Relaxed structures from a DFT study of the aqueous oxidation of the Cd-S bond of Cd(OH)(H2O)2-SH (a cluster model of CdS) by H2O2; 3 further explicit waters, multistep oxidation

They can include metastable forms and fragments. Learned potentials proposed many of the starting structures.

The reactants' complex (1 Cd, 14 H, 8 O and 1 S atoms, singlet), relaxed in B3LYP-D4 in a continuum of water:
24
pbc="F F F"
O -0.004 -0.414 -2.064
Cd -0.233 1.705 -1.046
O -1.696 0.823 0.614
O 1.517 1.479 0.195
S -1.365 3.349 -2.45
O 1.148 0.748 2.643
O -0.078 -0.012 2.575
O 0.535 -2.182 1.157
O 2.255 -0.904 -0.587
O -1.766 -1.73 -0.421
H -0.674 -0.991 -1.627
H -0.279 -2.196 0.609
H -2.389 1.438 0.899
H 2.104 2.246 0.125
H -2.586 -2.214 -0.599
H -2.213 2.442 -2.977
H 0.861 -0.733 -1.714
H 0.196 -0.866 2.118
H 1.229 -1.832 0.55
H -1.147 0.61 1.419
H 2.138 0.049 -0.28
H 3.192 -1.025 -0.802
H 1.278 1.078 1.682
H -2.024 -0.87 -0.02

The products' complex (1 Cd, 14 H, 8 O and 1 S atoms, singlet), relaxed in B3LYP-D4 in a continuum of water:
24
pbc="F F F"
O -1.986 0.795 2.318
Cd -0.974 1.296 0.528
O -0.543 -1.387 2.648
O 1.091 0.368 1.227
S 1.033 3.661 -0.619
O -1.692 -0.313 -1.036
O -0.176 2.595 -0.985
O -0.445 -2.475 0.076
O 1.72 -1.013 -1.046
O 0.323 0.662 -2.692
H -2.929 0.683 2.129
H 1.327 -0.442 -1.752
H -0.564 -1.759 3.541
H 0.774 -0.328 1.844
H -1.341 -1.166 -0.667
H 2.074 2.813 -0.418
H -1.123 -0.124 -1.814
H -1.194 -0.616 2.632
H -0.465 -2.2 1.021
H 0.408 -2.135 -0.267
H 2.623 -1.217 -1.33
H 0.433 0.923 -3.618
H 1.437 -0.123 0.441
H 0.189 1.502 -2.16

An intermediate (1 Cd, 14 H, 8 O and 1 S atoms, singlet), relaxed in B3LYP-D4 in a continuum of water:
24
pbc="F F F"
O 2.673 -1.238 0.855
Cd 1.614 0.31 -0.179
O 0.225 0.789 1.633
O 0.012 -0.818 -1.416
S 2 2.514 -1.407
O 0.596 3.067 -1.856
O -1.231 -2.361 0.442
O 0.641 -1.86 2.354
O -1.416 1.419 -1.96
O -2.236 1.286 0.633
H 2.966 -1.907 0.218
H 0.197 -0.074 2.103
H -0.701 0.966 1.314
H -0.49 -1.399 -0.785
H -0.616 -0.11 -1.705
H -0.593 -2.287 1.196
H 2.496 1.877 -2.513
H -1.254 -3.303 0.218
H 0.866 -2.34 3.165
H 1.498 -1.742 1.822
H -1.961 1.601 -2.74
H -0.651 2.08 -1.976
H -2.044 1.388 -0.332
H -2.591 2.143 0.914

An intermediate (1 Cd, 14 H, 8 O and 1 S atoms, singlet), relaxed in B3LYP-D4 in a continuum of water:
24
pbc="F F F"
O 0.954 1.535 1.582
Cd 0.082 -0.395 0.448
O 1.573 0.347 -1.322
O -0.115 -2.198 -1.22
S -0.945 -1.763 2.491
O -0.653 -0.075 -2.905
O 0.332 -2.614 2.934
O -0.891 3.106 0.406
O -1.505 0.778 -0.602
O 2.014 -1.572 1.282
H 0.8 1.489 2.539
H -1.111 0.225 -3.702
H 0.97 0.336 -2.099
H -0.873 -2.773 -1.034
H 1.806 1.279 -1.191
H -0.927 -0.678 3.321
H -1.132 0.324 -2.105
H 1.49 -2.093 1.982
H -0.561 3.674 -0.306
H 0.345 2.247 1.246
H -2.378 0.466 -0.322
H -1.2 2.251 -0.046
H -0.378 -1.668 -2.006
H 2.304 -2.227 0.63

An intermediate (1 Cd, 14 H, 8 O and 1 S atoms, singlet), relaxed in B3LYP-D4 in a continuum of water:
24
pbc="F F F"
O -2.525 1.66 0.578
Cd 0.395 -0.522 0.802
O 1.374 -1.3 -1.169
O -1.758 -0.853 -0.286
S 0.148 -2.418 2.559
O -0.567 -0.287 -2.737
O 1.597 -2.459 3.203
O 0.112 1.607 0.57
O 0.172 2.182 -1.991
O 2.632 -0.508 1.824
H -1.531 1.756 0.681
H -0.735 -0.394 -3.685
H 1.429 -2.268 -1.18
H -2.215 -0.02 -0.016
H 0.728 -1.056 -1.881
H -0.583 -1.635 3.41
H -0.341 0.674 -2.588
H 2.415 -1.287 2.431
H 0.175 2.021 -0.994
H -2.881 1.67 1.479
H -0.479 2.885 -2.135
H 0.681 2.114 1.167
H -1.525 -0.718 -1.232
H 3.281 -0.845 1.188

An intermediate (1 Cd, 14 H, 8 O and 1 S atoms, singlet), relaxed in B3LYP-D4 in a continuum of water:
24
pbc="F F F"
O 0.798 2.304 -0.645
Cd -0.126 0.093 -0.578
O -0.196 -2.042 -1.308
O 1.553 -0.36 0.992
S -0.068 0.393 -3.315
O -0.278 0.132 2.974
O -0.22 -1.209 -3.64
O -1.439 3.296 0.496
O 1.815 -2.945 0.165
O -1.691 0.707 0.807
H 0.078 2.83 -0.204
H 1.504 -3.641 0.763
H -1.057 -2.417 -1.072
H 1.036 -0.279 1.832
H -0.631 -0.642 3.435
H 1.285 0.532 -3.32
H -0.924 0.317 2.227
H -0.224 -1.692 -2.684
H -1.359 3.715 1.365
H 1.562 2.36 -0.049
H 1.027 -2.717 -0.413
H -1.655 2.327 0.678
H 1.741 -1.324 0.866
H -2.531 0.26 0.63

An intermediate (1 Cd, 14 H, 8 O and 1 S atoms, singlet), relaxed in B3LYP-D4 in a continuum of water:
24
pbc="F F F"
O -2.019 -1.149 -0.336
Cd 0.199 -0.149 -0.341
O 0.209 -0.28 1.901
O -0.726 2.116 -0.178
S 1.641 -2.622 0.216
O 1.592 -2.356 1.845
O 0.886 2.246 2.077
O 0.305 -0.299 -2.498
O -2.182 -0.823 -3.007
O 2.247 1.219 -0.099
H -2.258 -1.088 -1.299
H -0.691 -0.487 2.192
H 1.014 2.634 2.954
H -1.677 2.088 0.009
H -2.226 -1.631 -3.54
H 0.54 -3.403 0.056
H 1 -1.491 1.981
H 2.033 1.714 0.724
H 0.614 0.549 -2.85
H -1.19 -0.607 -2.914
H -0.307 2.418 0.659
H -2.652 -0.578 0.127
H 3.034 0.695 0.115
H 0.616 1.285 2.205

An intermediate (1 Cd, 14 H, 8 O and 1 S atoms, singlet), relaxed in B3LYP-D4 in a continuum of water:
24
pbc="F F F"
O -1.619 -0.016 1
Cd -0.868 0.692 -1.12
O 1.357 -0.079 -1.085
O 1.992 0.473 1.505
S -0.816 3.14 -1.201
O -1.609 -1.176 -1.966
O -1.315 -1.171 -3.399
O 0.522 2.754 1.798
O 0.318 -2.645 -0.937
O 0.299 -1.763 1.7
H -1.57 0.726 1.624
H 1.243 -1.056 -1.095
H 1.703 0.128 -0.18
H 2.896 0.634 1.813
H 1.005 -1.081 1.709
H -2.097 3.287 -0.803
H 0.083 2.921 0.933
H -2.204 -1.152 -3.792
H -0.208 2.652 2.429
H 1.487 1.311 1.671
H -0.477 -2.208 -1.375
H 0.459 -3.495 -1.379
H 0.374 -2.193 0.818
H -0.956 -0.685 1.334

An intermediate (1 Cd, 14 H, 8 O and 1 S atoms, singlet), relaxed in B3LYP-D4 in a continuum of water:
24
pbc="F F F"
O -2.637 -0.637 0.883
Cd -0.315 -0.429 1.597
O -2.205 0.729 -1.445
O -0.455 1.672 0.499
S -0.418 -0.342 4.053
O 0.012 -1.924 -0.017
O 1.314 -2.58 0.097
O 1.771 1.303 -1.1
O 2.155 -0.184 1.134
O 0.083 -0.526 -2.164
H 2.312 1.842 -1.696
H -1.449 0.268 -1.893
H -3.22 -0.124 1.464
H -1.163 1.559 -0.174
H 0.367 1.752 -0.036
H 0.917 -0.445 4.214
H 1.88 -1.86 0.451
H 0.211 -1.093 -2.939
H -2.785 1.068 -2.143
H 1.266 0.661 -1.663
H -2.657 -0.168 0.013
H 2.221 0.44 0.372
H 2.726 0.159 1.837
H 0.071 -1.144 -1.343

An intermediate (1 Cd, 14 H, 8 O and 1 S atoms, singlet), relaxed in B3LYP-D4 in a continuum of water:
24
pbc="F F F"
O -2.544 -0.981 0.276
Cd -0.907 -0.232 1.449
O 1.901 1.515 -0.647
O -0.668 1.742 0.218
S 0.406 -0.017 3.49
O 0.205 -1.88 -0.072
O -0.852 -2.765 -0.511
O 2.962 0.103 1.418
O -2.1 0.559 -1.817
O 0.525 -0.347 -2.194
H 2.257 0.062 2.104
H 2.463 2.264 -0.895
H -3.341 -1.173 0.791
H -1.195 1.556 -0.594
H 0.272 1.777 -0.09
H 0.438 -1.343 3.739
H -1.666 -2.217 -0.254
H 1.063 0.367 -1.785
H 2.367 1.045 0.094
H 3.722 0.507 1.864
H -2.457 -0.04 -1.097
H -2.85 0.824 -2.368
H -0.391 0.009 -2.218
H 0.393 -1.335 -0.902

An intermediate (1 Cd, 14 H, 8 O and 1 S atoms, singlet), relaxed in B3LYP-D4 in a continuum of water:
24
pbc="F F F"
O -1.48 -1.254 0.038
Cd -0.193 -0.499 1.657
O 0.558 1.688 -1.558
O 1.357 1.141 0.976
S 0.359 -1.137 3.965
O 1.362 -1.99 0.161
O 0.441 -2.835 -0.567
O -1.641 1.474 1.695
O -1.993 1.059 -1.005
O 2.243 -0.46 -1.846
H -1.132 2.273 1.905
H 0.666 2.555 -1.978
H -2.258 -1.679 0.429
H 1.128 1.43 0.055
H 2.246 0.76 0.912
H 0.231 -2.461 3.744
H -0.426 -2.316 -0.421
H 1.628 0.311 -1.879
H -0.42 1.526 -1.481
H -1.885 1.561 0.745
H -1.884 0.097 -0.694
H -2.758 1.085 -1.598
H 2.122 -0.921 -2.69
H 1.728 -1.405 -0.566

The products' complex (1 Cd, 14 H, 8 O and 1 S atoms, singlet), relaxed in B3LYP-D4 in a continuum of water:
24
pbc="F F F"
O -2.309 -0.188 -0.92
Cd -0.178 -0.205 -0.481
O -0.582 0.095 1.914
O 0.114 2.19 -0.695
S 2.632 -1.559 0.873
O 2.013 -0.375 -0.073
O 2.674 2.127 0.202
O 0.45 -0.442 -2.836
O -0.176 -2.65 -0.125
O -3.147 0.728 1.353
H -2.466 0.417 -1.66
H -0.515 -0.748 2.388
H -1.552 0.31 1.895
H 1.039 2.344 -0.37
H -0.463 2.648 -0.065
H 2.213 -1.177 2.11
H 2.544 1.13 0.117
H 3.345 2.359 -0.458
H 1.367 -0.755 -2.889
H -0.074 -1.139 -3.263
H 0.682 -2.738 0.346
H -0.847 -2.899 0.53
H -3.848 0.147 1.684
H -2.915 0.379 0.422

The reactants' complex (1 Cd, 14 H, 8 O and 1 S atoms, singlet), relaxed in B3LYP-D4 in a continuum of water:
24
pbc="F F F"
O 0.885 0.339 -2.523
Cd -0.722 1.232 -0.819
O -2.308 0.997 1.07
O 0.911 1.144 0.643
S -1.943 2.921 -2.134
O 0.38 -0.013 2.868
O -0.784 -0.785 2.5
O -1.452 -1.014 -1.064
O 2.245 -0.8 -0.411
O 0.274 -2.35 0.563
H 1.529 -0.13 -1.942
H 0.421 -3.307 0.59
H -2.342 1.817 1.586
H 1.331 2.012 0.729
H 1.117 -1.934 0.24
H -1.082 2.902 -3.171
H 1.386 1.071 -2.916
H -0.416 -1.454 1.861
H -2.344 -1.093 -0.692
H -1.827 0.35 1.644
H 1.852 0.012 0.059
H 3.187 -0.828 -0.189
H 0.588 0.508 2.007
H -0.884 -1.597 -0.5
